Simulation summary

trigonal C1 N1 Ta6 (space group P-31c, No. 163) by r²SCAN -> V/N 14.9 Å³ per atom
tetragonal Hf1 Ru2 Zn1 (space group P4/mmm, No. 123) by r²SCAN -> magnetization M 0.15 μB per atom